Simulation summary

Calculations on a Si atom (in Cl5Si2; bonded to 2 Cl and Si, and to O of the surface) of the adsorbed product of the step O-H* + Si2Cl6 → O-Si(SiCl3)Cl2* + HCl (SiCl3 = trichlorosilyl) on a-InGaZnO4 (6.9 OH/nm²) (θ = 0.86 nm⁻²) with PBEsol ΔSCF on r2SCAN+rVV10 geometries (remark: not checked against measurements; one small patch, and a learned potential made the glass; the surface is metastable, as it has a lower form; the product may have lower forms) yield a Si 2p3/2 core-level shift with respect to Si bound to 3 Cl and another Si in gaseous Si2Cl6 of -1.86 eV.